Computed values

Crystal  Space group  Functional  Remark  ΔE_f [eV atom⁻¹]
CuAgSb2S4  Pmn21, No. 31  HSE  -  -0.25
Hf2ScRu4In  P2/m, No. 10  HSE  -  -0.78
Mg3Y3Au2Cu  P-62m, No. 189  HSE  doubtful: it includes the strain energy of another functional's geometry  -0.56
ScHfAg  Pnma, No. 62  r²SCAN  -  -0.09
Ba4SrAu2O8  I4/mmm, No. 139  GGA-PBEsol  -  -1.97
Hf3Ir2CuAl3  P-62m, No. 189  HSE  doubtful: it includes the strain energy of another functional's geometry  -0.88
FeCo2SiGe  Pmma, No. 51  optB86b-vdW  doubtful: it includes the strain energy of another functional's geometry  -0.27
Ni4Ag5  I4/mmm, No. 139  GGA-PBEsol  -  0.21
ScZrNi2  Fm-3m, No. 225  r²SCAN  -  -0.42
HfNb2Ir9  P-3m1, No. 164  HSE  -  -0.85
MgPb7Se8  C2/m  r²SCAN  -  -0.76
Ba8Pt3S  R-3m  optB88-vdW  doubtful: it includes the strain energy of another functional's geometry  -0.89
Hf4Pt2NiPdGe4  Cm, No. 8  PET-OMat-S (machine-learned potential)  -  -0.84
IrBiS  Pca21, No. 29  r2SCAN+rVV10+SOC  doubtful: it includes the strain energy of another functional's geometry  -0.33
La2TeS2  Fddd, No. 70  PET-OMat-S+D3(BJ) (machine-learned potential)  -  -1.98
Na2PuCl6  C2/m, No. 12  PET-OMat-S (machine-learned potential)  -  -1.97